Computed values

At the HSE06 level, Hg₂AsP₃ in Pc shows a calculated energy band gap of 1.6 eV.
According to r²SCAN+U, Sr₇Mn₄O₁₅ in I4/mmm has a volumetric mass density of 5.50 g cm⁻³ and a decomposition energy ΔEd (compound minus competing phases) of 10 meV atom⁻¹.
According to HSE06, CuScSe₂ in P3m1 has a volume of 21 Å^3/atom.
According to HSE06, InGa₃O₄(OH)₄ in Pm has a calculated minimum direct energy gap of 4.61 eV.
At the r²SCAN level, Ag₂CdSnTe₄ in I4̄ shows an E_form of -0.3 eV atom⁻¹.
According to isotropic Eliashberg theory in r²SCAN, NaC6 in R-3m (spin-orbit: if heavy) has a superconducting Tc within the isotropic approximation to Eliashberg theory of 20.4 K.
According to r²SCAN, Na₂Ni₂Co₃AlO₁₂ in P31m has an elastic shear modulus of 44 GPa and a Young modulus of 110 GPa.
At the r²SCAN level, ReN₃ in Pmmn shows a volume of 11 Å^3/atom.
At the r²SCAN, with HSE06's ε∞ level, Gd₂Be₃W₂O₁₂ in I4₁/acd shows a total (electronic + ionic) dielectric constant of 22.
At the r²SCAN+rVV10 level, InSn₃As in Pmn2₁ shows an E_form of -0.1 eV atom⁻¹.
According to r²SCAN+rVV10, for the best-conducting or the mean polarisation, B1 LuTe has a lowest plasmon energy for the most conductive or the average polarisation of 2.66 eV.
According to r²SCAN with the gap of HSE06, with independent particles, Zr₂OsPtSb₂ in I4̄2d has an Im(ñ) of the film at 365 nm of 2.89 and a Re(ñ) of the film at 365 nm of 4.35.
According to r²SCAN+D4, PtAg₂H₂ in Cmcm has a calculated energy band gap of 0.0 eV.
At the HSE06, of the electrons alone, at long wavelengths level, Gd₂W₂MoO₁₂ in P2₁2₁2₁ shows a refractive index of 1.583 and a birefringence Δn of 0.000.
At the r²SCAN level, BaSn₂Bi₂ in R3̄m shows a magnetic moment per atom of 0.0 μB/atom.
At the r²SCAN+rVV10 level, orthorhombic perovskite BaZrS₃ shows a bulk modulus B0 of 79 GPa.